HSE06 run on BaSrZnN2 (P4/mmm), carriers: both (remark: or more) finished: HSE06 hole effective mass along the heaviest direction = 50 m₀